First-principles data

* Ti on Hf's site in a stack of amorphous HfO2 and amorphous SiO2 between TiN(001) electrodes with 1.7 more O per nm², 11.4 Å from the electrode's outer plane at interface 1 (with the amorphous HfO2) and 0.8 Å from the boundary between the oxides, in the amorphous HfO2, at a site bonded to 6 O, 8.6×10¹³ per cm²: LAK (remark: one site in one model; includes a wider rearrangement of the stack; not checked against measurements) formation energy at the electrode Fermi level, referenced to hcp Ti and hcp Hf 0.28 eV